compound	symmetry	functional	result
V6CuNi	Pm-3	HSE06	ΔH_f -0.01 eV atom⁻¹
AgSr2Ba2	P4/mmm	r2SCAN	atomic volume 53.5 Å³ per atom